Computed values

At the r2SCAN level, Cl_i in 3C-silicon carbide (net charge +1 e) shows a distance between Cl and its nearest C neighbour of 1.66 Å, a k_stretch(Cl–C) for the nearest C of 24.4 eV/Å², a distance between Cl and its nearest Si neighbour of 1.94 Å, a k_stretch(Cl–Si) for the nearest Si of 23.9 eV/Å², a distance between Cl and its 2nd closest neighboring C atom of 2.25 Å and a Cl–C stretching force constant for the 2nd nearest C atom of 7.1 eV/Å².